Relaxed structures from a DFT study of AlCl3 adsorbed on Al-terminated θ-CuAl2(001) precovered with 2.2 Me-amd per nm²

They can include metastable forms and reference structures, such as a clean host or a free molecule. Learned potentials proposed many of the starting structures, and made any amorphous part.

A slab (Al80C16Cu30H36N8), relaxed in rev-vdW-DF2 with the first 60 atoms held:
170
Lattice="13.5152 0 0 0 13.5152 0 0 0 27.5" pbc="T T F"
Al 2.275 0.068 6
Al 5.474 0.428 6
Al 13.447 2.275 6
Al 3.131 2.635 6
Al 7.681 2.771 6
Al 10.88 3.131 6
Al 5.338 4.978 6
Al 8.537 5.338 6
Al 13.087 5.474 6
Al 2.771 5.834 6
Al 10.744 7.681 6
Al 0.428 8.041 6
Al 4.978 8.177 6
Al 8.177 8.537 6
Al 2.635 10.384 6
Al 5.834 10.744 6
Al 10.384 10.88 6
Al 0.068 11.24 6
Al 8.041 13.087 6
Al 11.24 13.447 6
Cu 0 0 7.218
Cu 9.461 1.352 7.218
Cu 5.406 2.703 7.218
Cu 1.352 4.055 7.218
Cu 10.812 5.406 7.218
Cu 6.758 6.758 7.218
Cu 2.703 8.109 7.218
Cu 12.164 9.461 7.218
Cu 8.109 10.812 7.218
Cu 4.055 12.164 7.218
Al 3.987 0.924 8.435
Al 7.186 1.284 8.435
Al 11.736 1.419 8.435
Al 1.419 1.779 8.435
Al 9.393 3.627 8.435
Al 12.591 3.987 8.435
Al 3.627 4.122 8.435
Al 6.826 4.482 8.435
Al 1.284 6.33 8.435
Al 4.482 6.69 8.435
Al 9.033 6.826 8.435
Al 12.232 7.186 8.435
Al 6.69 9.033 8.435
Al 9.889 9.393 8.435
Al 0.924 9.529 8.435
Al 4.122 9.889 8.435
Al 12.096 11.736 8.435
Al 1.779 12.096 8.435
Al 6.33 12.232 8.435
Al 9.529 12.591 8.435
Cu 0 0 9.653
Cu 9.461 1.352 9.653
Cu 5.406 2.703 9.653
Cu 1.352 4.055 9.653
Cu 10.812 5.406 9.653
Cu 6.758 6.758 9.653
Cu 2.703 8.109 9.653
Cu 12.164 9.461 9.653
Cu 8.109 10.812 9.653
Cu 4.055 12.164 9.653
Al 2.269 0.075 10.827
Al 5.517 0.438 10.762
Al 13.401 2.271 10.762
Al 3.125 2.646 10.832
Al 10.869 3.113 10.811
Al 5.305 4.98 10.792
Al 8.537 5.277 10.779
Al 13.091 5.453 10.828
Al 2.765 5.811 10.841
Al 0.425 7.985 10.765
Al 4.986 8.217 10.803
Al 8.22 8.544 10.8
Al 2.607 10.409 10.768
Al 10.419 10.935 10.793
Al 0.063 11.243 10.82
Al 8.073 13.107 10.828
Al 7.687 2.739 10.87
Al 10.77 7.655 10.854
Al 5.844 10.782 10.878
Al 11.244 13.443 10.875
Cu 1.333 4.055 12.115
Cu 6.775 6.79 12.096
Cu 2.706 8.056 12.109
Cu 12.188 9.437 12.112
Cu 8.129 10.882 12.149
Cu 13.498 13.482 12.142
Cu 9.491 1.332 12.157
Cu 5.41 2.735 12.192
Cu 10.827 5.359 12.151
Cu 4.049 12.182 12.162
Al 1.022 9.613 12.917
Al 3.889 0.979 12.979
Al 12.531 3.68 12.992
Al 6.97 4.505 12.983
Al 4.491 6.56 12.985
Al 12.499 7.093 13.016
Al 9.883 9.356 13.021
Al 6.435 12.63 12.998
Al 1.379 1.779 13.054
Al 9.055 6.851 13.064
Al 6.628 9.079 13.064
Al 4.105 9.877 13.09
Al 9.69 12.528 13.197
Al 9.524 3.568 13.303
Al 3.526 4.065 13.313
Al 1.809 12.19 13.302
Al 11.651 1.144 13.407
Al 1.497 6.202 13.367
Al 12.44 11.587 13.374
Al 7.391 1.617 13.489
H 8.305 11.07 15.105
H 10.871 5.083 15.174
N 9.66 12.66 15.161
N 11.427 0.677 15.3
H 4.578 2.527 15.343
N 9.478 3.524 15.26
N 3.202 4.081 15.252
N 1.901 6.026 15.274
H 11.361 9.962 15.253
N 12.997 11.268 15.257
N 1.608 12.253 15.255
H 3.562 12.988 15.337
N 7.709 1.99 15.411
H 1.155 7.974 15.392
H 13.215 1.738 15.541
H 6.114 0.665 15.688
C 10.308 4.527 15.937
C 2.514 5.02 15.914
C 0.584 11.681 15.905
C 8.762 11.732 15.855
C 10.493 13.421 15.883
C 8.599 2.823 15.984
C 3.928 3.085 16.03
C 12.103 10.349 15.968
C 2.775 12.669 16.035
C 1.385 7.14 16.073
C 12.431 1.29 16.171
C 6.796 1.271 16.303
H 12.64 9.477 16.378
H 7.936 12.246 16.374
H 3.259 2.351 16.516
H 9.704 5.258 16.502
H 11.045 4.071 16.621
H 0.448 6.889 16.603
H 9.293 11.095 16.582
H 3.19 11.85 16.647
H 2.548 0.011 16.695
H 12.914 0.549 16.832
H 12.018 2.101 16.797
H 4.57 3.544 16.802
H 2.127 7.503 16.804
H 11.546 10.835 16.788
H 6.193 1.946 16.93
H 7.329 0.575 16.973
C 2.455 4.957 17.423
C 0.718 11.419 17.388
C 10.414 13.407 17.393
C 8.546 3.031 17.481
H 1.316 10.506 17.559
H 7.78 3.79 17.721
H 9.451 13.029 17.75
H 10.562 0.902 17.795
H 2.437 3.919 17.774
H 1.567 5.466 17.811
H 11.204 12.775 17.83
H 9.5 3.39 17.879
H 3.341 5.44 17.872
H 13.263 11.274 17.872
H 1.237 12.243 17.892
H 8.274 2.114 18.014
